Calculated properties

DFT (PBEsol) predicts that Mg2PbS3 (P-3m1) (biaxial ε∥ = +1%, (0001) plane) (remark: without LO-TO splitting) has a highest zone-center phonon frequency of 337 cm-1.
r²SCAN+D3(BJ)-ATM gives B6Sb5P (P31m) (remark: without LO-TO splitting) a highest zone-center phonon frequency of 696 cm-1.
DFT (PBEsol) gives B2 TiRu (-1.5% [111] uniaxial strain) (remark: without LO-TO splitting) a highest zone-center phonon frequency of 240 cm-1.
hybrid DFT (HSE06) predicts that SrCdSi (I-4m2) (remark: without LO-TO splitting) has a highest zone-center phonon frequency of 362 cm-1.
DFT (PBEsol) predicts that NbVO5 (Pmn21) (+0.8% biaxial strain in the (001) plane) (remark: without LO-TO splitting) has a highest zone-center phonon frequency of 970 cm-1.
PET-MAD-S 1.6 (machine-learned potential) predicts that TaNbW10 (P-1) (remark: without LO-TO splitting) has a highest zone-center phonon frequency of 228 cm-1.
PET-OMat-S (machine-learned potential) predicts that RhNi4Al5 (P4/mmm) (remark: without LO-TO splitting) has a highest zone-center phonon frequency of 369 cm-1.
EAM (force field) predicts that Mo2Al (I4/mmm) (remark: doubtful: it relaxed to a cell whose proportions differ from the given one's by over 8%; without LO-TO splitting) has a highest zone-center phonon frequency of 278 cm-1.